DFT results

We ran HSE on Ti on Hf's site next to interstitial F in monoclinic HfO2 in P21/c (charge -2, spin 1/2, about C1 symmetry, nucleus: Ti with 7 O at 1.97 to 2.39 Å, part of the defect and with the most spin) (remark: transition-metal guests' couplings missed their lab check; the orbital term is left out, and may be large) and found that its A_dip(⁴⁷Ti) (A∥ = A_iso + 2A_dip) is 16.4 MHz. When Pt on the Ti site in rutile titania (charge -1, spin 1/2, about D2h symmetry, nucleus: Ti with 6 O at 1.88 to 1.99 Å, 3.58 Å from the atom with the most spin, mean of 4 alike) is calculated with DD-PBE0 on HSE06 geometries (remark: hardly checked against measurements for such a metal; the orbital term is left out, and may be large), the A_dip(⁴⁷Ti) (A∥ = A_iso + 2A_dip) is 1.64 MHz. We ran PBEsol on HSE06 geometries on the S–Ti complex (S_N–Ti_Al) in 2H-aluminium nitride (charge 0, spin 1, about C3v symmetry, nucleus: Ti with 4 N at 2.04 to 2.42 Å and 1 S at 2.35 Å, part of the defect and with the most spin) (remark: transition-metal guests' couplings missed their lab check; the orbital term is left out, and may be large) and found that its A_dip(⁴⁷Ti) (A∥ = A_iso + 2A_dip) is -5.28 MHz.